First-principles data

Au3 Ti2 [P4/nmm, #129], (100)-oriented surface, 8.4-Å-thick slab / r²SCAN / density of states within about 0.2 eV of the Fermi energy 0.737 states/eV per atom / spin polarisation in the vicinity of the Fermi level 6.05 % / maximum site-projected spin moment 1.283 Bohr magnetons
Mg1 Mo1 Rh2 [P4/mmm, #123], Ca dopant on a Mg site (Ca<sub>Mg</sub>), 1 out of 8 / PBEsol / substitution energy 1.10 eV
Al1 As5 Ga5 P1 [Cm, #8] / HSE06 / calculated max. energy gap near E<sub>F</sub> 1.708 eV / calculated HOMO-LUMO gap 1.708 eV
Mo1 Ti1 [Pmmn, #59], (100)-oriented surface, 6.6-Å-thick slab / PBEsol / E<sub>vac</sub> − E<sub>F</sub> 4.63 eV
Cs1 H1 O1 [Pnma, #62], (100)-oriented surface, 8.8-Å-thick slab / LDA (remark: doubtful: it includes the strain energy of another functional's geometry) / surface energy γ 0.30 J/m^2
Fe1 Pt4 Rh5 [P4/mmm, #123], (110)-oriented surface, 7.7-Å-thick slab / PBEsol (remark: not the ground state) / density of states within about 0.2 eV of the Fermi energy 1.571 states/eV per atom / spin polarisation in the vicinity of the Fermi level 2.69 % / maximum site-projected spin moment 2.973 Bohr magnetons
Ga1 Ir1 Zn1 [P-62m, #189], (10-10)-oriented surface, 14.4-Å-thick slab / r²SCAN / E<sub>vac</sub> − E<sub>F</sub> 4.63 eV
Cu1 O3 Sn1 [Pmma, #51] / rev-vdW-DF2 / density of states within about 0.4 eV of the Fermi energy 0.455 states/eV per atom / spin polarisation in the vicinity of the Fermi level -52.12 % / maximum site-projected spin moment 0.581 Bohr magnetons